{"compound": "Cu2 Rh2 Ta1 W1", "space_group": "No. 44", "method": "DFT (r2SCAN)", "average volume per atom [A^3/atom]": 14}
{"compound": "Cr2 Nb1 W1", "space_group": "No. 225", "method": "mBEEF", "average volume per atom [A^3/atom]": 14}